Simulation summary

At the r2SCAN + a Boltzmann size-effect model level, InLu2Ni2 [Cmmm, #65] (upper face (101), I parallel to the (101) plane and ⊥ [10-1], single grain, diffuse surfaces (p = 0), lattice parameters with a less than b) (remark: not checked against measurements; its bulk resistivity comes from a calculation that missed its lab check) shows a thin-film resistivity at 295 K and 5 nm thickness of 58.7 uOhm cm, a thin-film resistivity at 295 K and 10 nm thickness of 47.0 uOhm cm and a thin-film resistivity at 295 K and 20 nm thickness of 40.6 uOhm cm.